Crystal, Case, Method, Remark, Quadrupole coupling C_Q of ¹⁷O [MHz]
am-InGaZnO4, "O atom (bonded to 2 In and 1 Zn at 1.89 to 2.19 Å), melt-quench model no. 6, without defects", r²SCAN with semicore states, such values missed their lab check; a learned potential made the glass, 5.70